Simulation summary

## cubic Mo3Al (Pm-3n), dissolved La, rich limits set by the pure elements or spontaneous vacancies, ignoring other compounds
RPBE on r²SCAN geometries results
remark: the same calculation in r2SCAN missed its lab check
equilibrium activation energy for diffusion by the Mo vacancy mechanism, relative to its most stable site (Mo-rich limit): 5.21 eV
equilibrium activation energy for diffusion by the Mo vacancy mechanism, relative to its most stable site (Al-rich limit): 4.90 eV

## orthorhombic molybdenum mononitride (Pnma), dissolved Cr, rich limits set by the pure elements or spontaneous vacancies, ignoring other compounds
DFT-r2SCAN results
remark: this method missed its lab check; the perfect host can distort, which makes this less sure; this route is in doubt
equilibrium activation energy for diffusion by the Mo vacancy mechanism, relative to its most stable site (Mo-rich limit): 3.36 eV
equilibrium activation energy for diffusion by the Mo vacancy mechanism, relative to its most stable site (N-rich limit): 2.34 eV